Simulation summary

r2SCAN+U predicts that CuO₂ in Pbca has a bulk modulus of 114 GPa.
DFT (r2SCAN) gives Dy₂Ru₂Sn in C2/c a volume of 21.3 Å³ per atom.
DFT (r2SCAN) predicts that hexagonal AlO₃Y in P6₃/mmc has a shear modulus of 90 GPa and a Young's modulus of 233 GPa.
DFT (r2SCAN) gives Ag₅CuNa₂O₈ in P4̄m2 (remark: the crystal is unstable) an energy to give off O2 of 0.27 eV per molecule.
DFT (r2SCAN) predicts that Hf7N8 in P-1 has a computed band gap of 0.00 eV.
DFT (r2SCAN) predicts that CFY in C2/m has a bulk modulus of 77 GPa.
r2SCAN+rVV10 predicts that AgRhS₂ in R3m has a shear modulus of 32 GPa and a Young's modulus of 87 GPa.
r2SCAN+rVV10 predicts that ordered In₀.₂₅Ga₀.₇₅Te in R3m has a magnetic moment of 0.00 μB per atom.
TASK predicts that LaY3Hf2Ta2N10 in Amm2 has a computed excess of the least direct gap over the band gap in TASK of 0.27 eV.
DFT (r2SCAN) predicts that the (0001) surface of Al2Nb6O11 in P-3m1 has an adsorption energy of whole CH4 in r2SCAN of -0.22 eV.
DFT (r2SCAN) predicts that the (001) face of H₃MgNi₂ in Cmce has an adsorption energy of H by r2SCAN of -0.57 eV.
r2SCAN+rVV10 predicts that Bi₆Te₁₆Zr₉ in P1̄ has a bulk modulus of 32 GPa.